First-principles data

Within r²SCAN+rVV10, the reaction Si2Cl6 → Si(SiCl3)Cl2* + Cl* at a full inhibitor layer of butanethiol (bound by BuSH → C4H9S* + ½ H2; 6.1 per nm²), less one molecule per cell, on clean Cu(111) (1.48 nm² cell) (remark: not checked against measurements; a product has no bond to the surface, and might desorb) is found to have an energy change of reaction from isolated reactants to adsorbed products of 0.25 eV. the reaction Ru(C6H6)(chd)(g) + Al(CH3)3(g) + 3/14 H2(g) → RuAl(s) + chd(g) + 8/7 C6H6(g) + 15/7 CH4(g) (chd: 1,3-cyclohexadiene) was studied in ωB97M-V with measured sublimation enthalpies and rev-vdW-DF2's formation energy of the solid (remark: this method missed its lab check), where its change in enthalpy on reaction, ΔH, at 298 K equals -3.28 eV. a single Co adatom on 1L-MoTe2 was studied in PBEsol (remark: the same calculation in r2SCAN+rVV10 missed its lab check on metal adatoms; the adatom is metastable, as it's lower once it enters or rearranges the surface), where its atomic adsorption energy with respect to the isolated atom (negative means binding) equals -2.959 eV. An In atom (bonded to 6 O; 3.76 Å from the defect) at interstitial H (charge -1; as H on metal; nearest metals In at 1.8 Å, In at 1.9 Å, In at 2.8 Å, In at 2.9 Å and In at 3.5 Å) in In2O3 (amorphous) was studied in LAK on r²SCAN geometries (remark: such values missed their lab check, which had only other elements; a learned potential made the glass; usually not the lowest form at this charge), where its QCC C_Q for In-115 equals 196 MHz.